At the PBE level, ordered Zr₀.₅Hf₀.₅O₂ (space group P4̄m2, no. 115) shows a C11 of 350.6 GPa, a C12 of 220.6 GPa, a C13 of 55.07 GPa, a C33 of 264.1 GPa and a C44 of -2.77 GPa.
At the PET-OMat-S (machine-learned potential) level, Hf₃P₂S₃ (space group P6̄2m, no. 189) shows a C11 of 231.6 GPa, a C12 of 111.4 GPa, a C13 of 31.00 GPa, a C33 of 152.2 GPa and a C44 of -32.85 GPa.
According to PBEsol, Mg₄CGe (space group P4/mmm, no. 123) (remark: doubtful: the cell is unstable against strain in DFT) has a C11 of 127.5 GPa, a C12 of 45.86 GPa, a C13 of 23.69 GPa, a C33 of 168.3 GPa and a C44 of -5.09 GPa.
According to r2SCAN, YScGaN₃ (space group P3m1, no. 156) has a C11 of 301.6 GPa, a C12 of 186.9 GPa, a C13 of 98.05 GPa, a C33 of 399.9 GPa and a C44 of 58.63 GPa.
According to PBEsol, MgPd₃ (space group Pm3̄m, no. 221) (using the MgPb₃ cell parameters) has a C11 of -17.40 GPa, a C12 of -20.38 GPa and a C44 of -3.86 GPa.
According to PET-OMat-S+D3(BJ) (machine-learned potential), Bi₂S₂Se (space group P3̄m1, no. 164) (remark: doubtful: the cell is unstable against strain in DFT) has a C11 of 18.66 GPa, a C12 of 26.82 GPa, a C13 of 17.15 GPa, a C33 of 42.50 GPa and a C44 of -14.52 GPa.
At the PET-OMat-S (machine-learned potential) level, NiZn4 (space group I4/mmm) (remark: doubtful: the cell is unstable against strain in DFT) shows a C11 of 64.34 GPa, a C12 of 58.20 GPa, a C13 of 56.58 GPa, a C33 of 121.7 GPa and a C44 of -14.41 GPa.
According to PBE, AlNbO4 (space group P-4m2) (remark: doubtful: the cell is unstable against strain in DFT) has a C11 of 356.3 GPa, a C12 of 254.0 GPa, a C13 of 63.14 GPa, a C33 of 247.0 GPa and a C44 of -416.9 GPa.
According to PBEsol, NaBr2F (space group P4/mmm) (remark: doubtful: the cell is unstable against strain in DFT) has a C11 of 52.97 GPa, a C12 of -1.40 GPa, a C13 of 7.94 GPa, a C33 of 110.1 GPa and a C44 of -6.18 GPa.
According to PBEsol, antiperovskite Fe₃GaC (remark: doubtful) has a C11 of 496.0 GPa, a C12 of 127.7 GPa, a ν (Hill average) of 0.315 and a polycrystalline longitudinal elastic wave velocity v_l of 7.016 km s⁻¹.
According to PBEsol, fcc Nb (remark: doubtful: the cell is unstable against strain in DFT) has a C11 of -26.76 GPa, a C12 of 277.4 GPa and a C44 of -62.50 GPa.
According to PBE, Na₂Sn₂O₅ (space group P4/mmm, no. 123) (remark: doubtful: the cell is unstable against strain in DFT) has a C11 of 65.99 GPa, a C12 of 238.9 GPa, a C13 of 38.53 GPa, a C33 of 106.0 GPa and a C44 of 18.37 GPa.
According to PBE, Ba₃SiSe (space group P3m1, no. 156) (remark: doubtful: the cell is unstable against strain in DFT) has a C11 of 25.99 GPa, a C12 of 29.93 GPa, a C13 of 7.41 GPa, a C33 of 18.62 GPa and a C44 of -21.61 GPa.
According to PET-OMat-S (machine-learned potential), MoAl₂ (space group I4/mmm, no. 139) (remark: doubtful: the cell is unstable against strain in DFT) has a C11 of 117.8 GPa, a C12 of 219.1 GPa, a C13 of 99.96 GPa, a C33 of 224.2 GPa and a C44 of 90.93 GPa.
At the PBE level, NbW₃ (space group Pm3̄m, no. 221) (remark: doubtful: the cell is unstable against strain in DFT) shows a C11 of -17.83 GPa, a C12 of 381.7 GPa and a C44 of -153.8 GPa.
According to SevenNet-l3i5 (machine-learned potential), CsCl-type CdAg (using the MgAg cell parameters) has a C11 of 105.0 GPa, a C12 of 112.7 GPa and a C44 of 32.99 GPa.
According to PET-MAD-S 1.6 (machine-learned potential), Pb5C3Ge2 (space group P3m1) has a C11 of 67.01 GPa, a C12 of 35.11 GPa, a C13 of 19.93 GPa, a C33 of 30.63 GPa and a C44 of -8.83 GPa.
According to SevenNet-l3i5 (machine-learned potential), Rh₃Cu₃In₂ (space group R3̄m, no. 166) has a C11 of 191.3 GPa, a C12 of 130.7 GPa, a C13 of 91.86 GPa, a C33 of 193.3 GPa and a C44 of 2.79 GPa.
At the PET-MAD-S 1.6 (machine-learned potential) level, Pt₂CuHg (space group Fm3̄m, no. 225) shows a C11 of 163.3 GPa, a C12 of 188.1 GPa and a C44 of 50.47 GPa.
According to PET-OMat-S (machine-learned potential), CuAg (space group Pm3̄m, no. 221) has a C11 of 109.7 GPa, a C12 of 112.5 GPa and a C44 of 63.17 GPa.
According to MACE-MPA-0 (machine-learned potential), Zn₄As₂Se (space group P6̄m2, no. 187) has a C11 of 78.53 GPa, a C12 of 46.00 GPa, a C13 of 4.22 GPa, a C33 of 29.04 GPa and a C44 of -6.98 GPa.
According to PBEsol, In (space group I4/mmm, no. 139) (remark: doubtful: the cell's symmetry or starting geometry may have kept it from a lower structure) has a C11 of 53.34 GPa, a C12 of 38.74 GPa, a C13 of 42.43 GPa, a C33 of 48.97 GPa and a C44 of 12.02 GPa. Experimentally, In (I4/mmm) has a C11 of 44.5 GPa (single crystal, 293 K), a C12 of 40.06 GPa (bct, single crystal, 300 K), a C13 of 41.51 GPa (bct, single crystal, 300 K), a C33 of 45.3 GPa (bct, single crystal, 300 K) and a C44 of 6.46 GPa (single crystal).
At the SevenNet-l3i5 (machine-learned potential) level, MgAgZnGe (space group F-43m) shows a C11 of 44.85 GPa, a C12 of 66.22 GPa and a C44 of -3.08 GPa.
At the PET-OMat-S (machine-learned potential) level, AgCu2In (space group F-43m) shows a C11 of 93.43 GPa, a C12 of 97.12 GPa and a C44 of 39.35 GPa.
According to PET-MAD-S 1.6 (machine-learned potential), LiCu4PAs2 (space group P4/mmm) has a C11 of 56.61 GPa, a C12 of 40.22 GPa, a C13 of 50.64 GPa, a C33 of 124.1 GPa and a C44 of -11.60 GPa.
At the PET-OMat-S (machine-learned potential) level, InBN₂ (space group P3m1, no. 156) (remark: doubtful: the cell is unstable against strain in DFT) shows a C11 of -87.32 GPa, a C12 of 412.1 GPa, a C13 of 101.5 GPa, a C33 of 491.1 GPa and a C44 of 43.48 GPa.
According to MACE-MPA-0 (machine-learned potential), AuAgHg₂ (space group Fm3̄m, no. 225) (using the AuAgGa₂ cell parameters) has a C11 of 140.7 GPa, a C12 of 151.2 GPa and a C44 of 42.23 GPa.
At the PET-MAD-S 1.6 (machine-learned potential) level, InSn₃ (space group Fm3̄m, no. 225) shows a C11 of 40.38 GPa, a C12 of 51.97 GPa and a C44 of 14.06 GPa.
At the PET-MAD-S 1.6 (machine-learned potential) level, Ag₂PdAl (space group F4̄3m, no. 216) shows a C11 of 114.6 GPa, a C12 of 114.4 GPa and a C44 of 45.70 GPa.
According to GFN1-xTB (tight binding), Al5P2As2Sb (space group I-4m2) has a C11 of 118.7 GPa, a C12 of 34.01 GPa, a C13 of 55.82 GPa, a C33 of 94.07 GPa and a C44 of -62.52 GPa.
At the CHGNet 0.3.0 (machine-learned potential) level, Li₂SnMoO₆ (space group R3, no. 146) shows a C11 of 127.0 GPa, a C12 of 69.89 GPa, a C13 of 11.40 GPa, a C33 of 63.90 GPa and a C44 of 3.09 GPa.
At the r2SCAN level, ZrOS (space group F4̄3m, no. 216) (remark: doubtful: the cell is unstable against strain in DFT) shows a C11 of 301.7 GPa, a C12 of 77.20 GPa and a C44 of -2208 GPa.